Simulation summary

TaRh [Pmma, orthorhombic] by r²SCAN => degree of current spin polarization (negative when minority-spin dominated) 0.00 %, smallest principal plasma frequency 3.99 eV, free-carrier plasma frequency along the direction where it is highest 6.03 eV, ρλ 8.9 10⁻¹⁶ Ω m², resistivity–mean free path product along the most favorable axis 6.6 10⁻¹⁶ Ω m², ρλ along the worst axis 13.8 10⁻¹⁶ Ω m²
Ga2SnTe [I-42d, tetragonal] by LDA => bulk modulus B0 47 GPa
Ba15Ti24SnO64 [Cm, monoclinic] by r²SCAN => density 4.81 g/cc, decomposition energy (negative if stable) 74 meV/atom, atomization energy per atom 6.43 eV/atom
(011) monazite-type LaAsO4 surface [P21/c, monoclinic] by r²SCAN => surface energy per unit area 0.56 J m-2
CoB [Pnma, orthorhombic], N_i by r²SCAN => binding energy of a single interstitial N atom -3.85 eV, ΔV_rel(N_i) 11.7 Å³, change in total magnetic moment of the cell on adding one N atom 0.92 Bohr magnetons
Hg3BeSe4 [I-42m], (001) surface by r²SCAN => surface energy per unit area 0.21 J m-2
chalcopyrite MgSnAs2 [I-42d], (110) surface by r²SCAN => *H2O adsorption energy ΔE from r2SCAN -1.23 eV
zinc-blende AlP [F-43m, cubic] by HSE => valence band complexity factor Nv*K* from HSE06 3.5, smallest principal hole effective mass (HSE06) 0.68 m0, largest principal hole effective mass (HSE06) 0.68 m0, smallest HSE06 direct gap between the top two valence bands near the band edge 0.00 eV, assured p-type complexity factor at the HSE06 level 3.5, assured hole density-of-states effective mass (HSE06) 1.58 m0
(100) Th3P4-type Hf3N4 surface by r²SCAN (remark: may be polar) => surface energy per unit area 2.14 J m-2
MgWO4 [C2/m] by r²SCAN => formation energy -2.61 eV/atom; vs experiment: MgWO4 (P2/c): formation enthalpy -1517 kJ/mol (298 K)
dhcp La [P63/mmc, hexagonal] by r²SCAN => elastic shear modulus 13 GPa, elastic modulus (E) 33 GPa; vs experiment: shear modulus 15 GPa (α, hexagonal), Young's modulus 39 GPa (polycrystal, 298 K, as-cast ingot with voids and Si impurity, tensile test)
ZnBe3Te4 [P-43m, cubic] by the study of doping limits (r2SCAN+rVV10, against HSE06's band edges) => n-type Fermi-level limit below EC 0.812 eV, EF − EV at the p-type doping limit -0.82 eV
LiSn3Se4 [I4/mmm], (101) surface by RPBE => vacuum work function 4.61 eV
Zr2As3Se [P4mm, tetragonal] by r²SCAN => mean atomic volume 19.5 Å³/atom
trirutile Bi2MgO6 by r²SCAN => Wulff-shape surface energy Σγ_hkl A_hkl/ΣA_hkl 1.04 J m-2, surface area fraction of the dominant form on the equilibrium crystal shape 41 %, flatness of the equilibrium crystal habit 1, elongation of the Wulff shape 1.12, Wulff crystal sphericity 0.962, 5 nm particle formation energy -1.284 eV/atom
Ni3AlO6 [R3] by r2SCANh => formation energy -1.67 eV/atom
Tl3InO6 [R-3] by r2SCAN+rVV10 => formation energy -1.09 eV/atom
Ti4NbIn3 [I4/mmm] by r²SCAN => elastic shear modulus 49 GPa, elastic modulus (E) 128 GPa
Ca4MgO5 [I4] by DD-r2SCANH => calculated band gap Eg 7.18 eV
(110) full-Heusler Co2TiGe surface by r²SCAN => molecular NH3 adsorption energy (DFT, r2SCAN) -1.20 eV
(011) SmBr3 surface [Cmcm, orthorhombic] by r2SCAN+rVV10 => surface energy per unit area 0.25 J m-2
Ag2(ClO4)(SCN) [C2/c, monoclinic], Na_i by the study of a defect (r2SCAN, against HSE06's band edges) => E_form (mid-gap Fermi level, growth conditions favoring the defect) 2.38 eV, midgap interstitial formation energy E_form relative to the elemental phase -1.51 eV
Pr2CuAg [P4/mmm, tetragonal], V_Cu⁰ by r²SCAN (remark: 4f moments left out) => total magnetic moment difference (cell with one vacancy minus perfect cell) 0.00 Bohr magnetons
MnCrO3(SeO3) [P21, monoclinic] by r2SCAN+U+rVV10 => maximum atomic magnetic moment μ_max 4.15 Bohr magnetons, net magnetization 0.00 T, FM stabilisation energy against the most favourable competing order -9 meV per magnetic atom
cation-ordered wurtzite Zn3WN4 by DD-r2SCANH with spin-orbit coupling => smallest vertical gap relative to the band gap Eg, both from DD-r2SCANH 0.18 eV
Zn3BeTe4 [I-42m, tetragonal] by r²SCAN => density 5.51 g/cc, decomposition energy (negative if stable) 7 meV/atom, atomization energy per atom 2.70 eV/atom
Sb2OF8 [C2/c, monoclinic] by DD-RSH-CAM with spin-orbit coupling => calculated excess of the smallest direct bandgap over the fundamental bandgap at the DD-RSH-CAM level 0.02 eV
SrAu2O4 [I41/a] by the study of doping limits (r2SCAN, against HSE06's band edges) => n-type Fermi-level limit below EC -0.16 eV, EF − EV at the p-type doping limit -0.88 eV
B1 YAs, spin polarization neglected by r2SCAN+rVV10 => density 5.56 g/cc, atomization energy per atom 5.53 eV/atom, DOS(EF) 0.08 per eV per atom; vs experiment: YAs (Fm-3m): cohesive energy 1043 kJ/mol (heats of formation); YAs (cubic, Fm-3m): density 5.59 g/cm³
LiMnI3 [C2/m] by r2SCAN+rVV10 => magnetic moment per atom 0.00 μ_B/atom
AlCl3 [C2/m, monoclinic] by the RPA on parting layers (on PBEsol's orbitals, with r2SCAN+rVV10's spacing and relaxation) => exfoliation energy in the random phase approximation 9.4 meV/Å²
(10-12) TlSc3N2 surface [P63/mmc, hexagonal] by r²SCAN => surface energy per unit area 1.45 J m-2